DFT results

Formula	Space group	System	Method	Remark	Result	measured
TaSi2	-	(0001) film, about 9 Å thick, with As for the outermost Si	GGA-PBEsol	-	work function φ 4.47 eV	-
calcium gallium arsenide (CaGa$_2$As$_2$)	R-3m	(11-20) face, 8.1-Å-thick slab	HSE	-	ionization energy 3.93 eV	-
Cd$_3$SeS$_2$	Cmc2$_1$	-	HSE06@PBE	-	calculated direct gap E$_g$,dir 1.806 eV	-
BaH2	Pnma	(010) surface, 10.3 Å film	r²SCAN	-	surface energy per unit area 0.53 J/m2	-
sodium cerium yttrium selenide (Na$_2$CeYSe$_4$)	C2/m	(010) face, 4.2-Å-thick slab	r²SCAN	doubtful: it includes the strain energy of another functional's geometry	surface energy per unit area 0.61 J/m2	-
rutile-type MgH$_2$(001) slab	-	4.5-Å-thick slab	PET-OMat-S (machine-learned potential)	-	surface energy per unit area 0.78 J/m2	-
titanium sulfide (TiS$_3$)	P2$_1$/m	2D sheet, number of layers: 1	MACE-MPA-0+D3(BJ) (machine-learned potential)	doubtful	cleavage energy 0.59 J/m2	-
Sn$_2$CGe(11-20) slab	R3m	3.9-Å-thick slab	DFT-LDA	-	ionization energy 4.77 eV	-
SnPtSSe$_3$	P3m1	antimony substitutional on selenium (Sb$_\text{Se}$) (site 1 of 3), 1 out of 12	PBE+D3(BJ)	-	density of states within about 0.4 eV of the Fermi energy 0.290 states/eV per atom	-
gold aluminum selenide (AuAlSe$_2$)	Pmn2$_1$	-	SevenNet-0+D3(BJ) (machine-learned potential)	-	V/N 23.5 Å³ per atom	-
calcium magnesium fluoride (CaMgF$_4$)	P4/mmm	-	GGA-PBEsol	-	mean high-frequency relative permittivity 2.267; direction-averaged n(0) 1.506; n$_e$ − n$_o$ 0.008	-
FeOCl	Pmmn	2D sheet, number of layers: 1	optB88-vdW	not the ground state	formation enthalpy -1.17 eV per atom	-
molybdenum arsenide (MoAs$_2$)	I4/mmm	neutral boron interstitial (B$_\text{i}$), As-rich limit, 27-atom supercell	PBE+D3(BJ)	-	formation energy E$_f$ 3.83 eV	-
Bi$_2$O$_2$Se(101) slab	I4/mmm	7.5-Å-thick slab	LAK	-	electron affinity (EA) 2.65 eV	-
rock salt TiN(001) slab	-	12.6-Å-thick slab	GGA-PBE	doubtful: it includes the strain energy of another functional's geometry	surface energy per unit area 1.13 J/m2	-
tin lead oxide (Sn$_9$Pb$_3$O$_{16}$)	C222	-	r²SCAN	-	directionally averaged hole effective mass (harmonic mean) 0.942 mₑ; modulus of rigidity (Hill average) 18.08 GPa; Hill Young's modulus E$_H$ 48.91 GPa; max. Γ phonon freq. (computed cell) 596.5 cm-1; mixing enthalpy with respect to P42/mbc Pb$_3$O$_4$ and P42/mbc Sn$_3$O$_4$ 187.9 meV per atom; Hill-averaged Poisson ratio 0.353	-
η2-AlCu	-	neutral copper on the aluminum site (Cu$_\text{Al}$) (next to 5 Al and 6 Cu), Al-rich limit, 30-atom supercell	GGA-PBEsol	doubtful: it includes the strain energy of another functional's geometry	formation energy E$_f$ 0.86 eV	-
niobium molybdenum aluminum carbide (NbMoAlC)	P-6m2	neutral niobium vacancy (V$_\text{Nb}$), 32 atoms per supercell	GGA-PBE	-	density of states within about 0.4 eV of the Fermi energy 0.491 states/eV per atom	-
iridium silicide (IrSi)	P2$_1$3	nickel substitutional on iridium (Ni$_\text{Ir}$), 1 out of 16	GGA-PBE	doubtful: it includes the strain energy of another functional's geometry	substitution energy E$_{sub}$ 0.11 eV	-
Li3Ga2AlO6	C2/m	-	GGA-PBE	-	directionally averaged hole effective mass (harmonic mean) 1.554 mₑ	-
pyrite CoS$_2$(001) slab	-	5.4-Å-thick slab	GGA-PBE	doubtful: it includes the strain energy of another functional's geometry	surface energy per unit area 0.58 J/m2	-
skippenite (Bi2Se2Te)	R-3m	sheet, 1 layer	r²SCAN+D3(BJ)	-	ionization energy 6.16 eV	-
In2Ga4P5As	Pm	neutral P vacancy (site 5 of 5), 24-atom cell	MS2	-	calculated energy separation between the highest filled and lowest empty states 0.000 eV	-
TiNbCu4	Amm2	(110) surface, 7.7 Å film	GGA-PBEsol	-	work function φ 3.92 eV	-
alpha-SnO	P4/nmm	2D sheet, number of layers: 1	vdW-DF-C09	-	ionization energy 5.25 eV	SnO (P4/nmm): ionisation energy 4.65 eV (film, p-type, measured in air, photoelectron spectroscopy in air)
TiOHCl	Pmm2	Te substituting for Cl, 25% Te	r²SCAN	-	density of states within about 0.4 eV of the Fermi energy 0.287 states/eV per atom; degree of spin polarisation around E$_F$ 64.83 %; net magnetic moment of the simulation cell (spin only) 6.322 μB; maximum spin magnetic moment on a single atom 1.350 μB	-
fcc Sc	-	-	SCAN	-	density of states within about 0.2 eV of the Fermi energy 1.947 states/eV per atom; avg. Fermi velocity v$_F$ 2.778 10⁵ m/s	-
ordered Sc$_{0.5}$In$_{0.5}$N	C2/m	-	GGA-PBEsol	-	smallest interatomic separation 2.211 Å	-
potassium lanthanum titanium oxide (KLaTi$_2$O$_6$)	P4/mmm	neutral titanium vacancy (V$_\text{Ti}$), 40 atoms per supercell	GGA-PBE	doubtful: the moment doesn't fit the electron count, so bands are partly filled on this k-mesh	net magnetic moment of the simulation cell (spin only) 2.875 μB; maximum spin magnetic moment on a single atom 0.544 μB	-
ordered Mg$_{0.2}$Cd$_{0.8}$Se	Cm	-	GGA-PBE	-	electron effective mass 0.08 mₑ	-
Zr-Ti compound ZrTi$_2$	P-6m2	-	LDA (VWN)	-	density of states within about 0.4 eV of the Fermi energy 1.266 states/eV per atom	-
rock-salt PbTe	Fm-3m	(001) surface, 9.7 Å film	LAK	-	ionization energy 4.50 eV	PbTe (Fm-3m): ionisation energy 5 eV (sum of gap and electron affinity)